Computed values

At the r2SCAN+rVV10 level, Ca3VN3 (Cmcm) shows a volumetric mass density of 3.23 g/cm³, an energy above the convex hull of competing phases of -34 meV per atom and a cohesive energy per atom of 5.02 eV per atom. At the r2SCAN+rVV10 level, monoclinic BiSb2Br2 (#12) shows a volumetric mass density of 5.92 g/cm³, an energy above the convex hull of competing phases of 39 meV per atom and a cohesive energy per atom of 2.62 eV per atom. According to r2SCAN+rVV10, orthorhombic PdCsF5 (#71) (treated as non-magnetic) has a volumetric mass density of 4.36 g/cm³ and a cohesive energy per atom of 3.41 eV per atom. According to r2SCAN+rVV10, GeBr2 (Pmn21) has a volumetric mass density of 4.25 g/cm³, an energy above the convex hull of competing phases of 39 meV per atom and a cohesive energy per atom of 2.87 eV per atom. At the PBE level, orthorhombic Ni3CoTmB4 (#25) (treated as non-magnetic) shows a volumetric mass density of 8.44 g/cm³ and a DOS(EF) of 0.54 per eV per atom. At the r2SCAN+U level, NiRhO(PO4) (C2/c) shows a volumetric mass density of 5.16 g/cm³. At the r2SCAN+rVV10 level, hexagonal Pt3EuCa2P3 (#189) shows a volumetric mass density of 8.44 g/cm³, an energy above the convex hull of competing phases of 23 meV per atom, a cohesive energy per atom of 5.25 eV per atom and a DOS(EF) of 0.59 per eV per atom. At the r2SCAN+rVV10 level, rhombohedral SmLiSe2 (#166) shows a volumetric mass density of 5.48 g/cm³ and an energy above the convex hull of competing phases of -18 meV per atom.